Cs₂S in P6₃/mmc, hexagonal | GGA-PBEsol | enthalpy of formation -1.01 eV per atom; vs measured: Cs2S (Pnma): formation enthalpy -360 kJ/mol, or -1.24 eV/atom (298 K)